Simulation summary

HSE06 predicts that a H interstitial defect (H_i) in cuprite (dicopper oxide) (ground-state structure at each charge state q) (remark: not checked against measurements) has a ΔE_f (q = +1, E_F = E_VBM) at a hydrostatic volume change ΔV/V_0 = -1.5% of 92 meV, a ΔE_f (q = +1, E_F = E_VBM) at a hydrostatic volume change ΔV/V_0 = +1.5% of -118 meV, a formation energy relative to the unstrained crystal at -2% biaxial strain in the (001) plane, most stable orientation, defect charge +1, Fermi energy at the valence band edge of 79 meV, a formation energy relative to the unstrained crystal at +2% biaxial strain in the (001) plane, most stable orientation, defect charge +1, Fermi energy at the valence band edge of 4 meV, a ΔE_form (-1% strain, uniaxial stress ∥ [110], q = +1, E_F at VBM, most stable orientation) of 22 meV and a ΔE_form (+1% strain, uniaxial stress ∥ [110], q = +1, E_F at VBM, most stable orientation) of -1 meV.